Compound & Symmetry & System & Functional & Remark & Result \\
\hline
SrSc$_2$S$_4$ & Pnma, No. 62 & Mn-on-Sc substitution (MnSc), site 4c at 0.08 0.25 0.9, in the growth that favours it most & r2SCAN with HSE06 band edges & - & formation energy with the Fermi level at midgap 0.44 eV \\
Zr3TiZn4 & P4/mmm & - & r2SCAN & The state that began with all its spins parallel has lost its moments, and lies 1.2 meV per spin above this order in r2SCAN, which is far less than parallel spins do in the model. So its spins don't follow the model, and none of these values can be relied on & antiferromagnetic ordering temperature 31 K; mean-field estimate of the ordering temperature 62 K; Curie-Weiss temperature θ$_{CW}$ -102 K \\
Nb$_5$VSn$_2$ & P$\bar{4}$m2, No. 115 & - & r2SCAN & - & antiferromagnetic ordering temperature 189 K; Curie-Weiss temperature θ$_{CW}$ 264 K \\
Ti$_3$CrCo$_2$ & P4/mmm, No. 123 & - & r2SCAN with spin–orbit coupling & - & magnetocrystalline anisotropy energy per unit volume -0.084 MJ/m³; E$_{MAE}$ -0.014 meV per magnetic atom \\